{"formula": "atomic Cl adsorbed on Al/Ir-terminated IrAl(110) precovered with 3.9 I per nm²", "case": "1.02 nm² cell", "xc": "rev-vdW-DF2", "remark": "this method missed its lab check on clean surfaces", "E_ads (negative if bound) [eV]": -2.97, "change in adsorbate binding energy from the clean surface (positive = weakened, negative = strengthened) [eV]": 0.33}
{"formula": "SiO₂ on fully strained Si₀.₅Ge₀.₅(001) (a∥ = a_Si)", "case": "Si dangling bond (backed by two Si and one Ge, a centre of the Pb family) near the interface, 0.9 Å into the Si0.5Ge0.5 from interface 1, total charge 0, reaction: Si• + HF → Si-F + H", "xc": "RPBE", "remark": "one path at one site in one model; the released atom ends up bonded, not free; an end point may not be fully relaxed; more than one step, with one saddle converged; the path dips below its end; not checked against measurements", "reverse reaction barrier [eV]": 1.13}
{"formula": "additional F atom in a-Ti₃₅Si₂₂N₄₃", "case": "in one cell, at the most stable site, with nearby atoms Si 1.70, Ti 2.28, Ti 2.61, Ti 2.67 Å away, without zero-point energy", "xc": "RPBE on rescaled r2SCAN geometries", "remark": "not checked against measurements; a site's energy may be too low, if the glass itself settled; a most stable site has a host atom moved to another place, and a lower one may have been missed; a learned potential made the glass", "solution energy per atom at the energetically most favourable site, relative to F₂(g) [eV]": -4.18}
{"formula": "alpha-Al₂O₃", "sg": "R3̄c", "case": "La at the Al position neighboring an O self-interstitial, charge +1, spin 1/2, about C1 symmetry, nucleus: O with 1 O at 1.32 Å, 1 Al at 1.78 Å and 1 La at 2.56 Å, part of the defect and with the most spin", "xc": "r2SCAN on HSE06 geometries", "¹⁷O quadrupolar coupling constant CQ [MHz]": 14.3, "N↑ − N↓ in the atom's Voronoi cell [electrons]": 0.441}
{"formula": "H-terminated Ge(110) (one H per surface Ge atom)", "case": "etch step (*Ge)(*GeH)2Ge• + SF4(g) → (*Ge)(*GeH)2GeF + SF3(g) (the dangling bond taking F from SF4), 1.36 nm² slab model", "xc": "HSE06-D3(BJ)//r2SCAN+rVV10", "remark": "its k-points omit Γ, so the gap may be too wide", "computed band gap of the thin slab before the reaction step, including surface states [eV]": 1.14, "highest occupied level of the slab relative to the vacuum level before reaction [eV]": -5.04, "slab conduction band minimum (CBM) including surface states, relative to vacuum, before reaction [eV]": -3.90, "computed energy gap Eg of the thin slab with its surface states at the transition state [eV]": 1.22}
{"formula": "gaseous AlClI", "case": "name: chloroiodoaluminium", "xc": "binary-encounter-Bethe (BEB) theory on G0W0 levels//ωB97X-D3(BJ)", "remark": "not checked against measurements", "electron energy at which the ionization cross section peaks [eV]": 56}
{"formula": "substitutional F at the O site in amorphous InGaZnO₄ quenched at 3 K/ps", "case": "original O coordination: 1 Zn at 1.96 Å, 1 Ga at 2.02 Å, 2 In at 2.19 and 2.26 Å, electron chemical potential at the CBM, referred to half a molecule each of F₂ and O₂", "xc": "r²SCAN", "remark": "a learned potential made the glass; not checked against measurements; one site in one model", "energy of formation for charge state +1 [eV]": -1.12}
{"formula": "cyclic adsorbate cyclo[CH₂CH₂CH₂CH₂CH₂CH₂CHCH] on a Rh(100) slab", "xc": "rev-vdW-DF2", "smallest bond length between C of the adsorbate and Rh of the surface [angstrom]": 2.14, "smallest bond length between H of the adsorbate and Rh of the surface [angstrom]": 1.96, "d_C–H of the adsorbed species [angstrom]": 1.15, "longest carbon-carbon bond length in the adsorbate [angstrom]": 1.54}
{"formula": "Mo-site Ti at the symmetric tilt grain boundary with (114) boundary plane and [11̄0] tilt axis in C11b MoSi₂", "case": "one segregated atom for every 0.81 nm² of boundary", "xc": "RPBE", "remark": "not checked against measurements", "energy change on moving the solute from a substitutional site in bulk MoSi₂ to the most stable segregation site [eV]": -0.63}
{"formula": "SiC", "sg": "P6₃mc", "case": "6H, uniaxial tensile stress along [101̄0]", "xc": "HSE06 on r2SCAN geometries", "remark": "the same calculation in r2SCAN missed its lab check", "estimated ideal tensile strength σ_ideal at the r2SCAN peak-stress strain [GPa]": 55.7}
{"formula": "germanium dangling bond back-bonded to three germanium atoms near the interface of HfO₂ with Ge(001)", "case": "0.7 Å into the Ge from interface 2, the lower (001) face of Ge against HfO2, total charge 0, reaction: Ge• + HCl → Ge-Cl + H", "xc": "r2SCAN+rVV10", "remark": "one path at one site in one model; not checked against measurements", "energy of the separated products relative to the separated reactants [eV]": 0.56}
{"formula": "fluorinated anatase TiO2(101), with 5.2 terminal F and 5.2 bridging F per nm², after adsorbing 0.9 HF per nm²", "case": "A = 1.16 nm² per surface cell", "xc": "r2SCAN+rVV10", "mean net atomic charge (Bader) of added F with 1 H neighbors [e]": -0.74, "average F–H bond length of added F bonded to 1 H [angstrom]": 0.928}